gaseous PCl2(NEt2), name: dichloro(diethylamino)phosphine by binary-encounter-Bethe (BEB) theory on G0W0 levels//ωB97X-D3(BJ) (remark: not checked against measurements) => electron-impact ionization rate constant (Maxwellian EEDF, Te = 2 eV) 5.5e-16 m³/s, electron-impact ionization rate constant (Maxwellian EEDF, Te = 3 eV) 4.7e-15 m³/s, electron-impact ionization rate constant (Maxwellian EEDF, Te = 5 eV) 3.2e-14 m³/s, electron-impact ionization rate constant (Maxwellian EEDF, Te = 10 eV) 1.7e-13 m³/s
gaseous Si(OH)2(OEt), name: ethoxodihydroxosilicon by binary-encounter-Bethe (BEB) theory on G0W0 levels//ωB97X-D3(BJ) (remark: not checked against measurements) => electron-impact ionization rate constant (Maxwellian EEDF, Te = 2 eV) 3.2e-16 m³/s, electron-impact ionization rate constant (Maxwellian EEDF, Te = 3 eV) 2.5e-15 m³/s, electron-impact ionization rate constant (Maxwellian EEDF, Te = 5 eV) 1.7e-14 m³/s, electron-impact ionization rate constant (Maxwellian EEDF, Te = 10 eV) 9.1e-14 m³/s
gaseous RhF6, name: rhodium hexafluoride by binary-encounter-Bethe (BEB) theory on G0W0 levels//ωB97X-D3(BJ) (remark: not checked against measurements) => electron-impact ionization rate constant (Maxwellian EEDF, Te = 2 eV) 2.5e-17 m³/s, electron-impact ionization rate constant (Maxwellian EEDF, Te = 3 eV) 4.5e-16 m³/s, electron-impact ionization rate constant (Maxwellian EEDF, Te = 5 eV) 5.6e-15 m³/s, electron-impact ionization rate constant (Maxwellian EEDF, Te = 10 eV) 4.6e-14 m³/s
gaseous Ru(NH2), name: amidoruthenium by binary-encounter-Bethe (BEB) theory on G0W0 levels//ωB97X-D3(BJ) (remark: not checked against measurements) => electron-impact ionization rate constant (Maxwellian EEDF, Te = 2 eV) 1.5e-15 m³/s, electron-impact ionization rate constant (Maxwellian EEDF, Te = 3 eV) 7.2e-15 m³/s, electron-impact ionization rate constant (Maxwellian EEDF, Te = 5 eV) 3e-14 m³/s, electron-impact ionization rate constant (Maxwellian EEDF, Te = 10 eV) 1.1e-13 m³/s
gaseous CH2F, name: fluoromethyl radical by binary-encounter-Bethe (BEB) theory on G0W0 levels//ωB97X-D3(BJ) (remark: not checked against measurements) => electron-impact ionization rate constant (Maxwellian EEDF, Te = 2 eV) 7e-17 m³/s, electron-impact ionization rate constant (Maxwellian EEDF, Te = 3 eV) 5.3e-16 m³/s, electron-impact ionization rate constant (Maxwellian EEDF, Te = 5 eV) 3.6e-15 m³/s, electron-impact ionization rate constant (Maxwellian EEDF, Te = 10 eV) 2.1e-14 m³/s
gaseous InMe(tBu), name: (tert-butyl)(methyl)indium by binary-encounter-Bethe (BEB) theory on G0W0 levels//ωB97X-D3(BJ) (remark: not checked against measurements) => electron-impact ionization rate constant (Maxwellian EEDF, Te = 2 eV) 1.2e-15 m³/s, electron-impact ionization rate constant (Maxwellian EEDF, Te = 3 eV) 6.6e-15 m³/s, electron-impact ionization rate constant (Maxwellian EEDF, Te = 5 eV) 3.4e-14 m³/s, electron-impact ionization rate constant (Maxwellian EEDF, Te = 10 eV) 1.6e-13 m³/s
gaseous YH2(NH2), name: amidodihydridoyttrium by binary-encounter-Bethe (BEB) theory on G0W0 levels//ωB97X-D3(BJ) (remark: not checked against measurements) => electron-impact ionization rate constant (Maxwellian EEDF, Te = 2 eV) 6.2e-16 m³/s, electron-impact ionization rate constant (Maxwellian EEDF, Te = 3 eV) 4e-15 m³/s, electron-impact ionization rate constant (Maxwellian EEDF, Te = 5 eV) 2.1e-14 m³/s, electron-impact ionization rate constant (Maxwellian EEDF, Te = 10 eV) 8.4e-14 m³/s
gaseous TaCl4(OPh), name: tetrachloro(phenoxo)tantalum by binary-encounter-Bethe (BEB) theory on G0W0 levels//ωB97X-D3(BJ) (remark: not checked against measurements) => electron-impact ionization rate constant (Maxwellian EEDF, Te = 2 eV) 7.5e-16 m³/s, electron-impact ionization rate constant (Maxwellian EEDF, Te = 3 eV) 6.5e-15 m³/s, electron-impact ionization rate constant (Maxwellian EEDF, Te = 5 eV) 4.4e-14 m³/s, electron-impact ionization rate constant (Maxwellian EEDF, Te = 10 eV) 2.3e-13 m³/s
gaseous AsH2I, name: iodoarsine by binary-encounter-Bethe (BEB) theory on G0W0 levels//ωB97X-D3(BJ) (remark: not checked against measurements) => electron-impact ionization rate constant (Maxwellian EEDF, Te = 2 eV) 5.8e-16 m³/s, electron-impact ionization rate constant (Maxwellian EEDF, Te = 3 eV) 4.1e-15 m³/s, electron-impact ionization rate constant (Maxwellian EEDF, Te = 5 eV) 2.3e-14 m³/s, electron-impact ionization rate constant (Maxwellian EEDF, Te = 10 eV) 9.8e-14 m³/s
gaseous SiMe(CF3), name: methyl(trifluoromethyl)silicon by binary-encounter-Bethe (BEB) theory on G0W0 levels//ωB97X-D3(BJ) (remark: not checked against measurements) => electron-impact ionization rate constant (Maxwellian EEDF, Te = 2 eV) 2.3e-16 m³/s, electron-impact ionization rate constant (Maxwellian EEDF, Te = 3 eV) 1.8e-15 m³/s, electron-impact ionization rate constant (Maxwellian EEDF, Te = 5 eV) 1.2e-14 m³/s, electron-impact ionization rate constant (Maxwellian EEDF, Te = 10 eV) 6.6e-14 m³/s
gaseous PO(OH), name: hydroxooxophosphorus by binary-encounter-Bethe (BEB) theory on G0W0 levels//ωB97X-D3(BJ) (remark: not checked against measurements) => electron-impact ionization rate constant (Maxwellian EEDF, Te = 2 eV) 7.2e-17 m³/s, electron-impact ionization rate constant (Maxwellian EEDF, Te = 3 eV) 7.7e-16 m³/s, electron-impact ionization rate constant (Maxwellian EEDF, Te = 5 eV) 6.1e-15 m³/s, electron-impact ionization rate constant (Maxwellian EEDF, Te = 10 eV) 3.7e-14 m³/s
gaseous S(OEt)2, name: diethoxosulfur by binary-encounter-Bethe (BEB) theory on Hartree-Fock orbitals with an ωB97M-V threshold (remark: not checked against measurements) => electron-impact ionization rate constant (Maxwellian EEDF, Te = 2 eV) 4.1e-16 m³/s, electron-impact ionization rate constant (Maxwellian EEDF, Te = 3 eV) 2.9e-15 m³/s, electron-impact ionization rate constant (Maxwellian EEDF, Te = 5 eV) 1.9e-14 m³/s, electron-impact ionization rate constant (Maxwellian EEDF, Te = 10 eV) 1e-13 m³/s
gaseous Hf(GeH3)(NMe2)3, name: tris(dimethylamido)(germyl)hafnium by binary-encounter-Bethe (BEB) theory on G0W0 levels//ωB97X-D3(BJ) (remark: not checked against measurements) => electron-impact ionization rate constant (Maxwellian EEDF, Te = 2 eV) 1.6e-15 m³/s, electron-impact ionization rate constant (Maxwellian EEDF, Te = 3 eV) 1.1e-14 m³/s, electron-impact ionization rate constant (Maxwellian EEDF, Te = 5 eV) 6e-14 m³/s, electron-impact ionization rate constant (Maxwellian EEDF, Te = 10 eV) 2.8e-13 m³/s
gaseous MoClBr, name: bromochloromolybdenum by binary-encounter-Bethe (BEB) theory on G0W0 levels//ωB97X-D3(BJ) (remark: not checked against measurements) => electron-impact ionization rate constant (Maxwellian EEDF, Te = 2 eV) 5.7e-16 m³/s, electron-impact ionization rate constant (Maxwellian EEDF, Te = 3 eV) 4.3e-15 m³/s, electron-impact ionization rate constant (Maxwellian EEDF, Te = 5 eV) 2.5e-14 m³/s, electron-impact ionization rate constant (Maxwellian EEDF, Te = 10 eV) 1.1e-13 m³/s
gaseous ZnMe2(NHMe2), name: (dimethylamine)dimethylzinc by binary-encounter-Bethe (BEB) theory on G0W0 levels//ωB97X-D3(BJ) (remark: not checked against measurements) => electron-impact ionization rate constant (Maxwellian EEDF, Te = 2 eV) 5.3e-16 m³/s, electron-impact ionization rate constant (Maxwellian EEDF, Te = 3 eV) 3.9e-15 m³/s, electron-impact ionization rate constant (Maxwellian EEDF, Te = 5 eV) 2.4e-14 m³/s, electron-impact ionization rate constant (Maxwellian EEDF, Te = 10 eV) 1.2e-13 m³/s
gaseous Rh(EtCp)2, name: bis(ethylcyclopentadienyl)rhodium by binary-encounter-Bethe (BEB) theory on G0W0 levels//ωB97X-D3(BJ) (remark: not checked against measurements) => electron-impact ionization rate constant (Maxwellian EEDF, Te = 2 eV) 3.6e-15 m³/s, electron-impact ionization rate constant (Maxwellian EEDF, Te = 3 eV) 1.7e-14 m³/s, electron-impact ionization rate constant (Maxwellian EEDF, Te = 5 eV) 8.1e-14 m³/s, electron-impact ionization rate constant (Maxwellian EEDF, Te = 10 eV) 3.5e-13 m³/s
gaseous SiCl3(hfac), name: trichloro(hexafluoroacetylacetonato)silane by binary-encounter-Bethe (BEB) theory on Hartree-Fock orbitals with an ωB97M-V threshold (remark: not checked against measurements) => electron-impact ionization rate constant (Maxwellian EEDF, Te = 2 eV) 1.8e-16 m³/s, electron-impact ionization rate constant (Maxwellian EEDF, Te = 3 eV) 2e-15 m³/s, electron-impact ionization rate constant (Maxwellian EEDF, Te = 5 eV) 1.8e-14 m³/s, electron-impact ionization rate constant (Maxwellian EEDF, Te = 10 eV) 1.2e-13 m³/s
gaseous InCl(OMe), name: chloro(methoxo)indium by binary-encounter-Bethe (BEB) theory on G0W0 levels//ωB97X-D3(BJ) (remark: not checked against measurements) => electron-impact ionization rate constant (Maxwellian EEDF, Te = 2 eV) 3.7e-16 m³/s, electron-impact ionization rate constant (Maxwellian EEDF, Te = 3 eV) 2.9e-15 m³/s, electron-impact ionization rate constant (Maxwellian EEDF, Te = 5 eV) 1.8e-14 m³/s, electron-impact ionization rate constant (Maxwellian EEDF, Te = 10 eV) 9e-14 m³/s
gaseous SFCl, name: chlorofluorosulfur by binary-encounter-Bethe (BEB) theory on G0W0 levels//ωB97X-D3(BJ) (remark: not checked against measurements) => electron-impact ionization rate constant (Maxwellian EEDF, Te = 2 eV) 1.6e-16 m³/s, electron-impact ionization rate constant (Maxwellian EEDF, Te = 3 eV) 1.4e-15 m³/s, electron-impact ionization rate constant (Maxwellian EEDF, Te = 5 eV) 9.2e-15 m³/s, electron-impact ionization rate constant (Maxwellian EEDF, Te = 10 eV) 5e-14 m³/s
gaseous ZnHBr, name: bromohydridozinc by binary-encounter-Bethe (BEB) theory on G0W0 levels//ωB97X-D3(BJ) (remark: not checked against measurements) => electron-impact ionization rate constant (Maxwellian EEDF, Te = 2 eV) 2.3e-16 m³/s, electron-impact ionization rate constant (Maxwellian EEDF, Te = 3 eV) 1.9e-15 m³/s, electron-impact ionization rate constant (Maxwellian EEDF, Te = 5 eV) 1.2e-14 m³/s, electron-impact ionization rate constant (Maxwellian EEDF, Te = 10 eV) 6e-14 m³/s
gaseous Mg(OMe), name: methoxomagnesium by binary-encounter-Bethe (BEB) theory on G0W0 levels//ωB97X-D3(BJ) (remark: not checked against measurements) => electron-impact ionization rate constant (Maxwellian EEDF, Te = 2 eV) 8.1e-16 m³/s, electron-impact ionization rate constant (Maxwellian EEDF, Te = 3 eV) 4.3e-15 m³/s, electron-impact ionization rate constant (Maxwellian EEDF, Te = 5 eV) 2e-14 m³/s, electron-impact ionization rate constant (Maxwellian EEDF, Te = 10 eV) 7.7e-14 m³/s
gaseous Si(OH)2(OEt)2, name: diethoxydihydroxysilane by binary-encounter-Bethe (BEB) theory on G0W0 levels//ωB97X-D3(BJ) (remark: not checked against measurements) => electron-impact ionization rate constant (Maxwellian EEDF, Te = 2 eV) 2.6e-16 m³/s, electron-impact ionization rate constant (Maxwellian EEDF, Te = 3 eV) 2.7e-15 m³/s, electron-impact ionization rate constant (Maxwellian EEDF, Te = 5 eV) 2.2e-14 m³/s, electron-impact ionization rate constant (Maxwellian EEDF, Te = 10 eV) 1.3e-13 m³/s
gaseous Mo(C4H6)(CO)2, name: (butadiene)dicarbonylmolybdenum by binary-encounter-Bethe (BEB) theory on G0W0 levels//ωB97X-D3(BJ) (remark: not checked against measurements) => electron-impact ionization rate constant (Maxwellian EEDF, Te = 2 eV) 1.6e-15 m³/s, electron-impact ionization rate constant (Maxwellian EEDF, Te = 3 eV) 8.5e-15 m³/s, electron-impact ionization rate constant (Maxwellian EEDF, Te = 5 eV) 4.2e-14 m³/s, electron-impact ionization rate constant (Maxwellian EEDF, Te = 10 eV) 1.8e-13 m³/s
gaseous HfF(NH3), name: amminefluorohafnium by binary-encounter-Bethe (BEB) theory on Hartree-Fock orbitals with an ωB97M-V threshold (remark: not checked against measurements; its ionization threshold is unsure) => electron-impact ionization rate constant (Maxwellian EEDF, Te = 2 eV) 3.7e-15 m³/s